r2SCAN run on CaHgPb [P63mc] finished: density = 8.89 g/cm³, energy above competing phases = -8 meV/atom, states at Fermi level = 0.17 per eV per atom
r2SCAN+rVV10 run on PbB2F8 [C2, monoclinic] finished: density = 4.22 g/cm³, cohesive energy = 5.06 eV/atom